According to SCAN+rVV10, Ba2Ca2BiTe2Br [#139] (remark: doubtful: the cell and its end members may not have kept one structure) has an energy relative to the composition-weighted average of Ba4BiTe2Br and Ca4BiTe2Br in their I4/mmm forms of 64.23 meV atom⁻¹.